First-principles data

Mn$_{2}$Ga$_{2}$Se$_{5}$, 2D slab, two layers, parallel, Se over Ga by DFT (LDA) -> magnetic moment 1.05 μ_B/atom
Mo$_{4}$AlRuN$_{2}$ (P$\bar{6}$m2), 1 + 1 superlattice by rMS-RPBEl -> D(E) averaged from about 0.4 eV below to about 0.4 eV above E$_{F}$ 0.664 states/eV per atom
U2BiSbTe2 (P21/m), 2 + 2 superlattice by DFT-PBEsol -> formation energy from the elements -0.38 eV atom⁻¹
CrMoGe2O4 (R-3m), 1 + 1 superlattice by DFT-PBEsol -> mean atomic volume 11.7 Å³/atom
CaFeRuNi$_{3}$ (P6/mmm), 2 + 2 superlattice by SevenNet-0 (machine-learned potential) -> mean atomic volume 14.7 Å³/atom
Hg$_{5}$ZnS$_{2}$Te$_{4}$ (P3m1) by DFT-HSE06 -> calculated bandgap 0.00 eV
ScCo$_{2}$AlGa (Cmmm), 1 + 1 superlattice by revTPSS (remark: doubtful: it includes the strain energy of another functional's geometry) -> formation energy from the elements -0.28 eV atom⁻¹
TaNbFe$_{2}$Ni$_{4}$ (Pmma), 2 + 2 superlattice by DFT-PBEsol -> formation energy from the elements -0.24 eV atom⁻¹